{"compound": "β-H2NiO2", "system": "nanosheet, 3 layers", "method": "PW91", "largest local spin magnetic moment μ_spin [μ_B]": 1.630}
{"compound": "ordered Hf0.75Zr0.25Se2", "space_group": "P2/m, #10", "system": "neutral V_Hf defect (site 3 of 3), 24-atom cell", "method": "DFT (LDA)", "largest local spin magnetic moment μ_spin [μ_B]": 0.000}
{"compound": "Nb2O8VW", "space_group": "P2/m, #10", "method": "DFT-HSE06", "remark": "doubtful: the cell's symmetry or starting geometry may have kept it from a lower structure", "largest local spin magnetic moment μ_spin [μ_B]": 1.389}
{"compound": "YOI", "system": "Cl substituting for O in a sheet, 1 in 8", "method": "DFT-PBEsol", "largest local spin magnetic moment μ_spin [μ_B]": 0.099}